r2SCAN run on CrCu7 [#225] finished: interband contribution to ε_2 at 3 eV = 9.2, interband contribution to ε_2 at 5 eV = 5.5
r2SCAN run on SmPd2Ga2 [#139] finished: interband contribution to ε_2 at 3 eV = 6.9, interband contribution to ε_2 at 5 eV = 8.0
r2SCAN run on SrIrGa4 [#51] finished: interband contribution to ε_2 at 0.5 eV = 23, interband contribution to ε_2 at 0.75 eV = 13, interband contribution to ε_2 at 1 eV = 16, interband contribution to ε_2 at 1.25 eV = 16, interband contribution to ε_2 at 1.5 eV = 19, interband contribution to ε_2 at 2 eV = 28
r2SCAN run on Hf6Rh5Pd [#71] finished: interband contribution to ε_2 at 0.5 eV = 165, interband contribution to ε_2 at 0.75 eV = 52, interband contribution to ε_2 at 1 eV = 23, interband contribution to ε_2 at 1.25 eV = 14, interband contribution to ε_2 at 1.5 eV = 12, interband contribution to ε_2 at 2 eV = 8.1
r2SCAN run on WCo8 [#139] finished: interband contribution to ε_2 at 3 eV = 24, interband contribution to ε_2 at 5 eV = 6.4
r2SCAN run on Li2SrZn2Ge2 [#166] finished: interband contribution to ε_2 at 3 eV = 15, interband contribution to ε_2 at 5 eV = 7.4
r2SCAN run on Cu9Ga2Ge [#123] finished: interband contribution to ε_2 at 3 eV = 7.1, interband contribution to ε_2 at 5 eV = 6.7
r2SCAN run on Ho2MgGe2 [#127] finished: interband contribution to ε_2 at 3 eV = 15, interband contribution to ε_2 at 5 eV = 9.0
r2SCAN run on BaIr2BP [I4mm] finished: interband contribution to ε_2 at 3 eV = 10, interband contribution to ε_2 at 5 eV = 8.0
r2SCAN run on Mg5Pt4Au [P4/mmm] finished: interband contribution to ε_2 at 0.5 eV = 66, interband contribution to ε_2 at 0.75 eV = 49, interband contribution to ε_2 at 1 eV = 27, interband contribution to ε_2 at 1.25 eV = 22, interband contribution to ε_2 at 1.5 eV = 17, interband contribution to ε_2 at 2 eV = 16
r2SCAN run on MgRh3Zn4 [P4/mmm] finished: interband contribution to ε_2 at 3 eV = 8.5, interband contribution to ε_2 at 5 eV = 8.5
r2SCAN run on ordered Mg0.75Zn0.25Ga [#12] finished: interband contribution to ε_2 at 0.5 eV = 103, interband contribution to ε_2 at 0.75 eV = 61, interband contribution to ε_2 at 1 eV = 48, interband contribution to ε_2 at 1.25 eV = 38, interband contribution to ε_2 at 1.5 eV = 35, interband contribution to ε_2 at 2 eV = 33
r2SCAN run on LaAuGe [#187] finished: interband contribution to ε_2 at 0.5 eV = 14, interband contribution to ε_2 at 0.75 eV = 15, interband contribution to ε_2 at 1 eV = 26, interband contribution to ε_2 at 1.25 eV = 40, interband contribution to ε_2 at 1.5 eV = 21, interband contribution to ε_2 at 2 eV = 11
r2SCAN run on CaAg8In4 [#139] finished: interband contribution to ε_2 at 0.5 eV = 113, interband contribution to ε_2 at 0.75 eV = 48, interband contribution to ε_2 at 1 eV = 43, interband contribution to ε_2 at 1.25 eV = 32, interband contribution to ε_2 at 1.5 eV = 25, interband contribution to ε_2 at 2 eV = 13
r2SCAN run on Pd7P3 [#148] finished: interband contribution to ε_2 at 0.5 eV = 71, interband contribution to ε_2 at 0.75 eV = 53, interband contribution to ε_2 at 1 eV = 41, interband contribution to ε_2 at 1.25 eV = 29, interband contribution to ε_2 at 1.5 eV = 23, interband contribution to ε_2 at 2 eV = 15
r2SCAN run on VW14Mo [Cmmm] finished: interband contribution to ε_2 at 3 eV = 21, interband contribution to ε_2 at 5 eV = 21